First-principles data

With r2SCAN, we obtain for SnPbMg<sub>2</sub>Rb<sub>4</sub> in #38 a distance to the convex hull of 0.0 meV/atom, a cohesive energy per atom of 1.79 eV atom⁻¹, a density of 3.40 g cm⁻³ and a ΔH<sub>f</sub> (incl. SOC) of -0.239 eV atom⁻¹.
With r2SCAN, we obtain for NpMn2Ge2 in I4/mmm a N(E<sub>F</sub>) of 0.30 per eV per atom.
Calculations on RuCaNaCl<sub>6</sub> in #163 with HSE06 yield a calculated bandgap of 2.18 eV.
With r2SCAN, we obtain for Fe<sub>3</sub>Tl<sub>2</sub>S<sub>4</sub> in #72 an EFG tensor eigenvalue V<sub>zz</sub> for Tl of -1.47 ×10²¹ V/m², a Tl-site field-gradient asymmetry parameter of 0.97, an EFG tensor eigenvalue V<sub>zz</sub> for S of -2.46 ×10²¹ V/m², a S-site field-gradient asymmetry parameter of 0.43, an absolute value of the nuclear quadrupole coupling constant of sulfur of 4.12 MHz and a highest pure quadrupole resonance frequency of sulfur of 2.12 MHz.
With r2SCAN, we obtain for In<sub>4</sub>Mg<sub>4</sub>La<sub>5</sub> in #87 a calculated bandgap of 0.00 eV.
With r2SCAN, we obtain for thallium chlorate in #160 an avg. Bader charge (Tl) of 0.86 e, an avg. Bader charge (Cl) of 2.13 e and an avg. Bader charge (O) of -1.00 e.
With r2SCAN, we obtain for Hf2ZrCo3 in P4/mmm a magnetic moment per atom of 0.49 μB per atom.
Calculations on CuPd<sub>4</sub>Te in #63 with r2SCAN yield a CIE 1976 lightness of 82, an a* coordinate in CIELAB color space of -1, a color parameter b* of 6 and a C* (CIELAB color) of 7.
With r²SCAN+rVV10, we obtain for AgSb<sub>3</sub> in #166 a silver 4d density of states at the Fermi energy per eV per silver atom of 0.084, an antimony 5s density of states at the Fermi energy per eV per antimony atom of 0.049 and an antimony 5p density of states at the Fermi energy per eV per antimony atom of 0.52.
Calculations on LaMgRh in Pnma with r2SCAN yield a first-neighbor distance r(Mg–Rh) of 2.72 Å and a first-neighbor distance r(La–Rh) of 3.03 Å.
With r²SCAN+U, we obtain for Ag6NpCl12 in R-3 an EFG tensor eigenvalue V<sub>zz</sub> for Ag of 3.37 ×10²¹ V/m² and an Ag-site field-gradient asymmetry parameter of 0.46.
With r2SCAN, we obtain for AgLiKF<sub>6</sub> in #5 a distance to the convex hull of 37 meV/atom, a cohesive energy per atom of 3.15 eV atom⁻¹ and a density of 3.19 g cm⁻³.
Calculations on ZnCuLa in #51 with r2SCAN yield an absolute value of the nuclear quadrupole coupling constant of copper of 41.3 MHz, a highest pure quadrupole resonance frequency of copper of 20.7 MHz, an EFG tensor eigenvalue V<sub>zz</sub> for Zn of 8.62 ×10²¹ V/m², a Zn-site field-gradient asymmetry parameter of 0.06, an absolute value of the nuclear quadrupole coupling constant of zinc of 25.4 MHz and a highest pure quadrupole resonance frequency of zinc of 7.62 MHz.
Calculations on TcCs<sub>2</sub>Br<sub>5</sub>F in #107 with r²SCAN+rVV10 yield a 2p orbital population per F atom (occupied states) of 5.6 and a fluorine 2p band centre (filled states only, valence band top at zero) of -3.65 eV.
With r2SCAN, we obtain for CuGdSb<sub>2</sub> in #129 a first-neighbor distance r(Cu–Sb) of 2.65 Å, a nearest-neighbour Sb–Sb distance of 3.03 Å and a first-neighbor distance r(Gd–Sb) of 3.18 Å.
Calculations on ZnCu<sub>2</sub>La<sub>2</sub> in #15 with r2SCAN yield a cell volume per atom of 22.0 Å³ per atom.